tetragonal Rh4TaHf5 (space group P4/mmm) / r²SCAN / volume: 17.7 Å³/atom